First-principles data

## monoclinic hafnium dioxide (P2₁/c), Os_{Hf}, charge +2, spin 1, about C1 symmetry, nucleus: O with 1 Os at 2.09 Å, 3 Hf at 2.22 to 2.30 Å and 2 O at 2.38 to 2.39 Å, 2.09 Å from the atom with the most spin
DD-PBE0 on HSE06 geometries results
isotropic ¹⁷O hyperfine constant A_iso: 1.17 MHz
anisotropic ¹⁷O hyperfine coupling constant b (A∥ = a + 2b): 3.43 MHz
C_Q(¹⁷O): -6.48 MHz
∫(ρ↑ − ρ↓) dV over the atom's Voronoi cell: 0.003 electrons

## sapphire (aluminium oxide), Ta_{Al}, charge -1, spin 3/2, about C3 symmetry, nucleus: O with 3 Al at 1.81 to 1.99 Å and 1 Ta at 2.16 Å, 2.16 Å from the atom with the most spin, mean of 3 alike
PBEsol on HSE06 geometries results
isotropic ¹⁷O hyperfine constant A_iso: -1.96 MHz
anisotropic ¹⁷O hyperfine coupling constant b (A∥ = a + 2b): 1.47 MHz
C_Q(¹⁷O): 2.27 MHz
∫(ρ↑ − ρ↓) dV over the atom's Voronoi cell: 0.097 electrons

## m-zirconium oxide, Mn_{Zr}, charge +2, spin 1/2, about C1 symmetry, nucleus: O with 3 Zr at 2.06 to 2.14 Å, 5.3 Å from the atom with the most spin
r²SCAN on HSE06 geometries results
remark: the ground state is unsure; may be spin-contaminated; in a test radical the isotropic part was over 25% off the all-electron value
isotropic ¹⁷O hyperfine constant A_iso: 14.0 MHz
anisotropic ¹⁷O hyperfine coupling constant b (A∥ = a + 2b): 14.1 MHz